Crystal	System	Theory	Remark	Al 2p binding-energy shift from the defect-free crystal in the initial-state approximation (average of 2 atoms 3.2 Å from the defect center) [eV]	Al 2p binding-energy shift from the defect-free crystal in the initial-state approximation (average of 3 atoms 3.8 Å from the defect center) [eV]
α-Al2O3	(C_Al + Zr_Al) complex, net charge +2 e	DFT-r2SCAN	such values missed their lab check, which had only other elements	0.38	0.98